DFT results

Calculations on gallium on the germanium site in A15 Nb3Ge (x_Ga = 25%) with r2SCAN yield an average DOS within approximately ±0.4 eV of the Fermi level of 1.084 states/eV per atom.

Calculations on the (11-20) surface of MgZnO2 in P3m1 (8.2 Å film) with PBE+D3(BJ) yield an ionization potential of 5.8 eV.

Calculations on a neutral Si vacancy (site 4 of 4) in SnSi4CGe4 in Cm (30-atom cell, from the pure elements) with PBEsol yield a formation energy of 1.5 eV.

With PBEsol, we obtain for the Al5PAs4(11-20) surface in R3m (4.0 Å thick film) (remark: doubtful: it includes the strain energy of another functional's geometry) a specific surface energy of 0.7 J/m^2.

With PBE, we obtain for indium on the silicon site (site 2 of 3) in Sn2Si3Ge5 in Cm (substituted fraction x = 1/9) (remark: doubtful) a ΔE_sub of 0.1 eV.

With PBEsol, we obtain for AuAg3In in Cm a lattice constant a of 5.208 Å, a b-axis length of 2.937 Å, a unit-cell parameter c of 11.82 Å, a volumetric mass density of 11.81 g cm⁻³, a mean nearest-neighbour distance of 2.867 Å and a mean interatomic distance between silver and its 12 nearest neighbouring atoms of 2.931 Å.

Calculations on the HfFeSi(010) surface in Pnma (3.9 Å thick film) with PBEsol (remark: doubtful) yield a workfunction of 4.3 eV.

Calculations on the NiAl3(010) surface in C2/m (6.9 Å thick film) with PBEsol yield a specific surface energy of 1.3 J/m^2.